DFT (r2SCAN) gives TiFeCo$_{2}$ (P4/mmm) a shear modulus of 108 GPa and a Young's modulus of 271 GPa.
DFT (r2SCAN) predicts that Ba3Te2O7 (C2/c) has a shear modulus of 21 GPa and a Young's modulus of 55 GPa.
r2SCAN+rVV10 predicts that Cd$_{4}$(BH$_{4}$)I$_{7}$ (P3m1) has a shear modulus of 8 GPa and a Young's modulus of 20 GPa.
DFT (r2SCAN) predicts that RbNi$_{2}$B$_{2}$ (Cmcm) has a shear modulus of 34 GPa and a Young's modulus of 87 GPa.